Calculated properties

With r²SCAN, we obtain for the (111) surface of B2 FeRh (space group Pm-3m) a γ_surf of 2.4 J/m².
Calculations on orthorhombic Be₂Al₃As₃Te₂(010) (space group No. 44) with r²SCAN (remark: on (010), N next to Be, H to As) yield an activation barrier Ea for NH₃(ads) dissociation calculated with the r2SCAN functional of 1.82 eV, an activation barrier Ea for dissociative adsorption of NH₃(g) calculated with the r2SCAN functional of 0.35 eV, a r2SCAN final-state (FS) energy of NH₃ split into neighbouring adsorbates of 0.21 eV and a r2SCAN TS energy for NH₃ dissociation relative to the gas-phase molecule and clean surface of 0.35 eV.
Calculations on orthorhombic LaCoAl₂ (space group No. 63) with GGA-PBEsol yield a mass per unit volume of 5.72 g/cm³, an E_hull (compound itself excluded from the hull) of 18 meV/atom and a total DOS at the Fermi energy of 0.43 per eV per atom.
Calculations on Th3P4-type La₃Se₄ with r²SCAN yield a net spin moment of 0.0 μB/atom.
With r²SCAN, we obtain for monoclinic Hf₄MoC₅ (space group No. 12) a mean atomic volume of 12 Å³/atom.
With r²SCAN, we obtain for TiCoIr6 (space group Fm-3m) a saturation magnetic polarisation Js of 0.00 T and a spin polarization ratio at the Fermi energy (absolute value) of 0.00 %.
Calculations on tetragonal DyCo₂B₂ (space group No. 139) with r²SCAN yield a bulk modulus of 157 GPa.
With r²SCAN, we obtain for tetragonal CsPdCu₅P₂ (space group No. 123) a mean atomic volume of 18 Å³/atom.
Calculations on triclinic Mg₆Cd₆Sn₁₂BiP₂₃ (space group No. 1) with HSEsol yield a theoretical band gap with SOC of 1.37 eV.
With r²SCAN, we obtain for orthorhombic MnIr₃Ga₂ (space group No. 71) a bulk modulus of 239 GPa.
Calculations on orthorhombic DyIn₃O₆ (space group No. 24) with r²SCAN yield a mass per unit volume of 7.39 g/cm³ and an E_hull (compound itself excluded from the hull) of 27 meV/atom.
With HSE, we obtain for alpha-PbO2-type GeO₂ (space group No. 60) a theoretical smallest direct gap of 3.98 eV. Experiment gives GeO2 (rutile, P42/mnm) an optical gap of 5.35 eV (direct-allowed transition).
Calculations on sanbornite (BaSi₂O₅) with r²SCAN yield a shear elastic modulus of 36 GPa and an E of 90 GPa.
Calculations on cubic MnB₃₁N₃₂(110) (space group No. 215) with r²SCAN yield a γ_surf of 2.5 J/m².
With r²SCANh, we obtain for orthorhombic NaSn₂As₃ (space group No. 36) a net spin moment of 0.0 μB/atom.
Calculations on monoclinic CsAl₃Ge₃O₁₁ (space group No. 4) with r²SCAN yield a bulk modulus of 53 GPa.
Calculations on tetragonal Pt₂CuAl(112) (space group No. 139) with r²SCAN (remark: on (112), C next to Pt, O to Al and Cu) yield an activation barrier Ea for dissociative adsorption of CO₂(g) calculated with the r2SCAN functional of 0.22 eV, an activation barrier Ea for CO₂(ads) dissociation calculated with the r2SCAN functional of 0.62 eV and a r2SCAN TS energy for CO₂ dissociation relative to the gas-phase molecule and clean surface of 0.22 eV.
With GGA-PBEsol, we obtain for Re4CN (space group P-6m2) an E_form of -0.1 eV atom⁻¹.
Calculations on orthorhombic Al₂SiO₄F₂ (space group No. 62) with r²SCAN yield a mass per unit volume of 3.56 g/cm³, an E_hull (compound itself excluded from the hull) of -46 meV/atom and a cohesive energy per atom of 6.20 eV atom⁻¹. Measurements on it find a density of 3.58 g/cm³ (topaz).
Calculations on trigonal Co₂Ir (space group No. 164) with r²SCAN yield a bulk modulus of 261 GPa.
With r²SCAN, we obtain for NaCa3Al9Te16 (space group P1) a mass per unit volume of 4.40 g/cm³, an E_hull (compound itself excluded from the hull) of 68 meV/atom and a cohesive energy per atom of 3.43 eV atom⁻¹.
Calculations on monoclinic BaSr₄O₅ (space group No. 12) with r²SCAN+rVV10 yield a shear elastic modulus of 54 GPa and an E of 136 GPa.
Calculations on rhombohedral Hf₁₂N₁₃(10-11) (space group No. 148) with GGA-PBEsol yield an electron work function of 2.9 eV.
Calculations on cubic Sr₃Cu₂F₁₂ (space group No. 230) with r²SCAN, for its lowest face yield a surface energy γ of 0.47 J/m² and an E_vac − E_VBM for this surface of 8.12 eV.